With DFT-r2SCAN, we obtain for L10 CuNi (P4/mmm, tetragonal) (remark: doubtful) an average DOS within approximately ±0.2 eV of the Fermi level of 1.030 states/eV per atom.
Calculations on AgAu2Sn (F-43m, cubic) with MACE-MPA-0 (machine-learned potential) yield a volume of 19.7 Å3/atom.
With MACE-MPA-0 (machine-learned potential), we obtain for Ba2RuTaO6 (Fm-3m, cubic) a lowest optical-branch frequency at the BZ center (negative for an imaginary mode) of 116.0 cm-1.
Calculations on FePO4 (P6422) with DFT-r2SCAN (remark: not the ground state) yield a formation energy of -2.12 eV/atom. Experimentally, FePO4 (heterosite, Pnma) has a formation enthalpy of -299.6 kcal/mol.
Calculations on AlB3P4 (P-43m, cubic) with GW (G₀W₀@PBE) yield a computed lowest direct bandgap of 1.691 eV.
Calculations on LiMgAs (Pnma, orthorhombic) with PET-OMAD-S (machine-learned potential) yield a formation energy of -0.73 eV/atom.
Calculations on MgZnSe2 (P4/mmm, tetragonal) (strained +2.25% in shear between [110] and [001]) with DFT-PBEsol yield a strain energy of 1.259 meV atom⁻¹ and a τ of 0.889 GPa.
Calculations on WSSe (P-6m2, hexagonal) with DFT-r2SCAN (remark: doubtful: it includes the strain energy of another functional's geometry) yield a formation energy of -0.75 eV/atom.
Calculations on SrMgOS (R3m, rhombohedral) (P = 4 GPa) with DFT-PBE yield a volume of 17.1 Å3/atom.
With PET-OMat-S (machine-learned potential), we obtain for HfWN2 (P3m1, trigonal) a volume of 13.5 Å3/atom.
With PET-OMat-S (machine-learned potential), we obtain for Al8As7Sb (Pmm2, orthorhombic) an elastic-constant Debye temperature TD of 365.9 K.
With DFT-PBEsol, we obtain for Y2Sc3In2N7 (R3m, rhombohedral) (-1% (0001) biaxial strain) a conduction-band effective mass of 0.42 m0.